First-principles data

Within r2SCAN+rVV10, the reaction [C4H9S]* + Ru(tmm)(CO)3 → [C4H9S]Ru(tmm)(CO)2* + CO (Ru(tmm)(CO)3 = tricarbonyl(trimethylenemethane)ruthenium) at a full inhibitor layer of butanethiol (bound by BuSH + OH* → C4H9S* + H2O; 3.1 per nm²) on OH-terminated amorphous Ta<sub>2</sub>O<sub>5</sub> (4.7 OH nm⁻²) (1.27 nm² surface unit cell) (remark: not checked against measurements; an unconfirmed saddle; one patch of a glass that a learned potential made; the slab has a lower form) is found to have a transition-state level, with the zero of energy at the separated reactants of 1.23 eV and an activation energy from the adsorbed state of 1.93 eV. Within rev-vdW-DF2//r2SCAN+rVV10, the reaction O-H* + MoOCl4 → O-MoOCl3* + HCl at a full inhibitor layer of aniline (bound by aniline + OH* → C6H6N* + H2O; 4.5 per nm²), less one molecule per cell, on amorphous Al2O3 with 7.2 OH per nm² (1.11 nm² cell) (remark: not checked against measurements; from a constrained structure, not a true saddle; one patch of a glass that a learned potential made; the slab has a lower form; the true top may be higher) is found to have a transition-state level, with the zero of energy at the separated reactants of 0.88 eV, an activation energy from the adsorbed state of 1.80 eV and an inhibitor-induced shift in transition-state energy (inhibited minus uninhibited surface, each at its best site) of 1.87 eV. Within HSE06-D3(BJ)//r2SCAN+rVV10, the reaction MoOF4 → MoOF3* + F* at a full inhibitor layer of (dimethylamino)trimethylsilane (bound by SiMe3(NMe2) + H* → SiC3H9* + C2H7N; 2.8 per nm²), less one molecule per cell, on OH-terminated amorphous SiO<sub>2</sub> (4.1 OH nm⁻²) (1.45 nm² surface unit cell) (remark: not checked against measurements; an unconfirmed saddle; one patch of a glass that a learned potential made; the slab has a lower form) is found to have a transition-state level, with the zero of energy at the separated reactants of 0.12 eV, an activation energy from the adsorbed state of 0.91 eV and an inhibitor-induced shift in transition-state energy (inhibited minus uninhibited surface, each at its best site) of 0.28 eV. The reaction [C2H5S]* + HfCp(NMe2)3 → NMe2* + [C2H5S]Hf(C5H5)(NMe2)2 (HfCp(NMe2)3 = (cyclopentadienyl)tris(dimethylamido)hafnium) at a full inhibitor layer of ethanethiol (bound by EtSH → C2H5S* + ½ H2; 6.1 per nm²) on bare tungsten(110) (1.48 nm² surface unit cell) was studied in r2SCAN+rVV10 (remark: not checked against measurements; from a constrained structure, not a true saddle), where its transition-state level, with the zero of energy at the separated reactants equals 5.70 eV and its activation energy from the adsorbed state equals 6.21 eV. The reaction Ru(acac)2(CO)2 → Ru(acac)(CO)2* + acac* (Ru(acac)2(CO)2 = bis(acetylacetonato)dicarbonylruthenium) at a full inhibitor layer of (dimethylamino)trimethylsilane (bound by SiMe3(NMe2) → SiC5H14N* + ½ H2; 1.9 per nm²) on bare ruthenium(0001) (1.57 nm² surface unit cell) was studied in optB88-vdW//r2SCAN+rVV10 (remark: not checked against measurements; from a constrained structure, not a true saddle; the inhibitors move aside, over an unknown barrier), where its transition-state level, with the zero of energy at the separated reactants equals 0.13 eV, its activation energy from the adsorbed state equals 1.20 eV and its inhibitor-induced shift in transition-state energy (inhibited minus uninhibited surface, each at its best site) equals 2.74 eV. The reaction [C5H7O2]* + Ru(tmm)(CO)3 → [C5H7O2]Ru(tmm)(CO)2* + CO (Ru(tmm)(CO)3 = tricarbonyl(trimethylenemethane)ruthenium) at a full inhibitor layer of acetylacetone (enol) (bound by Hacac → C5H7O2* + ½ H2; 3.4 per nm²) on pristine (100) surface of TiN (1.78 nm² surface unit cell) was studied in optB88-vdW//r2SCAN+rVV10 (remark: not checked against measurements; from a constrained structure, not a true saddle), where its transition-state level, with the zero of energy at the separated reactants equals 4.68 eV. The reaction [C4H10O3Si]H* + MoO2Cl2 → [C4H10O3Si]MoO2Cl* + HCl at a full inhibitor layer of butyltrihydroxysilane (bound by Si(nBu)(OH)3 + NH2* → SiC4H11O3* + NH3; 3.4 per nm²) on a-Si<sub>3</sub>N<sub>4</sub> slab terminated by NH<sub>2</sub> (4.3 nm⁻²) and NH (4.3 nm⁻²) (1.16 nm² surface unit cell) was studied in HSE06-D3(BJ)//r2SCAN+rVV10 (remark: not checked against measurements; an unconfirmed saddle; its edge-sharing tetrahedra may be unusually reactive; one patch of a glass that a learned potential made; the slab has a lower form), where its transition-state level, with the zero of energy at the separated reactants equals 0.09 eV and its activation energy from the adsorbed state equals 0.67 eV. The reaction [C2H3O2]* + HfCl4 → Cl* + [C2H3O2]HfCl3* at a full inhibitor layer of acetic acid (bound by AcOH + OH* → C2H3O2* + H2O; 6.7 per nm²), less one molecule per cell, on OH-terminated amorphous HfO<sub>2</sub> (6.7 OH nm⁻²) (1.19 nm² surface unit cell) was studied in optB88-vdW//r2SCAN+rVV10 (remark: not checked against measurements; an unconfirmed saddle; one patch of a glass that a learned potential made), where its transition-state level, with the zero of energy at the separated reactants equals -0.33 eV and its activation energy from the adsorbed state equals 1.33 eV.